Computed values

crystal & space group & system & method & remark & result \\
\hline
Al vacancy on Al/Cu-terminated D513 Cu2Al3(10-10) & - & non-reconstructed surface, lowest-γ termination & r2SCAN meta-GGA & this method missed its lab check on pure metals' adatoms; its lowest form is Cu vacancy plus Cu on Al's site; a lower form of the defect may exist; this ideal face wouldn't be stable in equilibrium & diffusion barrier E$_{m}$ along [010] 1.26 eV; total activation energy of diffusion (E$_{form}$ + E$_{mig}$) in the [010] direction, stoichiometric crystal at 300 °C 1.68 eV; migration energy in the [010] direction referenced to the lowest metastable state on the path 0.67 eV; migration barrier across [010] 2.04 eV; E$_{a}$ of diffusion ⊥ [010], formation energy included, stoichiometric crystal at 300 °C 2.46 eV; ΔE$_{mig}$ (⊥ [010], relative to lowest metastable state on path) 1.45 eV \\
Sb-doped SnO$_{2}$ (P42/mnm, 6.25% of Sn sites substituted, 1.7×10²¹ cm⁻³) & - & neutral dopants in a periodic supercell, undoped r2SCAN lattice parameters, without SOC & r2SCAN meta-GGA & the same calculation in HSE06 missed its lab check & calculated E$_{g}$(charged) − E$_{g}$(neutral) for the undoped host with as many extra electrons in jellium -0.012 eV; optical gap widening in a charged cell of the undoped host with as many extra electrons and a uniform positive background 1.813 eV; m*$_{opt}$ (undoped host + jellium, same electron concentration) 0.453 m_0; bare plasma frequency ω$_{p}$ of the dopant-free host with equally many electrons in jellium 2.29 eV \\
vapor-phase SiH$_{4}$ addition to MoO$_{2}$F$_{2}$ producing MoH(O)(SiH$_{3}$O)F$_{2}$ & - & - & CCSD(T)//ωB97X-D3(BJ) & not checked against measurements; its basis overbinds saddles with such heavy atoms, so the barrier is probably too low & enthalpic barrier at 298 K from infinitely separated reactants along the singlet reaction path 76.2 kJ/mol \\
NH$_{2}$- and NH-covered beta-phase Si$_{3}$N$_{4}$(0001) (6.0 and 6.0 per nm², respectively) & - & C atom (in C2H6In; bonded to 3 H and In; one of 2 alike) of the adsorbed product of the step N-H* + InMe3 → N-InMe2* + CH4, adsorbed at an areal density of 0.67/nm² & HSE06 ΔSCF on r2SCAN+rVV10 geometries & not checked against measurements; the product may have lower forms & C 1s BE shift relative to C coordinated to 3 H and one In in trimethylindium (TMI) vapor -2.04 eV \\
the gas-phase dissociative ionization e⁻ + GaMe(dmae) → Ga(dmae)⁺ + CH3 + 2 e⁻ & - & dmae: 2-dimethylaminoethoxo & ωB97M-V//ωB97X-D3(BJ) & not checked against measurements & thermochemical reaction threshold ΔE(0 K) 8.62 eV \\
polar orthorhombic (Pca21) Hf0.5Zr0.5O2 with Y on 6.25% of the cation sites and compensating vacancies on 1.56% of the O sites & - & (001) film at +1% biaxial strain, one quasi-random Hf15Zr15Y2O63 cell, uniform polarization reversal with the polar and spacer layers swapping roles & HSE06 on r2SCAN+rVV10 geometries & - & calculated energy band gap (at the transition state) 4.94 eV \\
amorphous Zn2SiO4 & - & reaction Si-O + H2O → Si-OH + H-O of one molecule with one Si-O bond, at one 1.66 Å bond picked as typical, with the attacked Si bonded to 4 O, and the leaving O to 2 Si and 1 Zn at angles of 120° and 121° to the bond & r2SCAN on r2SCAN+rVV10 geometries & not checked against measurements; a learned potential made the glass; other bonds change too; the search is unsure in glasses with a metal; includes a lasting rearrangement of the glass & energy of the pre-reaction complex relative to the gas-phase molecule and the bare glass 0.12 eV \\
Y$_{3}$Ni$_{6}$Al$_{2}$ & Im$\bar{3}$m & r2SCAN-relaxed structure & HSE06 hybrid DFT & - & product of bulk resistivity and electron mean free path, ρ₀λ, for constant mean free path 27.1 ×10⁻¹⁶ Ω m² \\
aqueous oxidation of the Si-H bond of SiH(SiH3)2-H (a cluster model of silicon) by H2O2 with F⁻ & - & 3 more explicit waters, c(etchant) = 1 mol/L, etchant preassembled, oxidation in multiple steps & LC-ωPBE-D3(BJ)/SMD//B3LYP-D4 & this method missed its lab check & free energy of the pre-reaction complex with respect to the isolated reactants at 25 °C 20.5 kJ/mol; Gibbs free energy change at 25 °C from the separated reactants to transition state 1 (Si-F bond-forming step) 66.1 kJ/mol; free energy of the adduct intermediate relative to the isolated reactants at 25 °C 60.9 kJ/mol; TS2 free energy relative to the sum of the isolated reactants (H-O forms as Si-H and O-O break with H transfer, T = 25 °C) 148.9 kJ/mol; Gibbs free energy change from the separated reactants to the product complex at 25 °C -387.8 kJ/mol \\
NiAl (nickel monoaluminide) & Pm$\bar{3}$m & unsupported (111) film with a thickness of 1.07 nm, made, 13 atomic layers, Al-terminated on both sides, ordered O adlayer of 7.1 atoms/nm² on the top surface, T = 300 K, transport along [10$\bar{1}$], projected onto atomic spheres & r2SCAN meta-GGA & - & fraction of the ballistic conductance carried by the adsorbed O atoms 1.4 %; ballistic conductance projected onto layer 1 from the top (Al), normalised to the total 1.4 %; ballistic conductance projected onto layer 2 from the top (Ni), normalised to the total 10.3 %; ballistic conductance projected onto layer 3 from the top (Al), normalised to the total 1.3 %; ballistic conductance projected onto layer 4 from the top (Ni), normalised to the total 14.2 %; ballistic conductance projected onto layer 5 from the top (Al), normalised to the total 1.3 % \\
C$_{2}$H$_{5}$* → C$_{2}$H$_{4}$* + H* on Co/Si-terminated CoSi(100) & - & - & optB88-vdW//rev-vdW-DF2 & the same calculation in rev-vdW-DF2 missed its lab check & activation energy from the adsorbed reactant 0.75 eV \\
peroxide defect (q = +2) formed by hole self-trapping in amorphous In-Ga oxide with In:Ga = 1:1 & - & on atoms within a few Å of an O site at the VBM, initial O–In bond lengths 2.04, 2.10 and 2.11 Å & HSE06 (relaxed in HSE06) & a learned potential made the glass; not checked against measurements, and a related check on crystals missed; one site in one model & correlation energy U -0.20 eV \\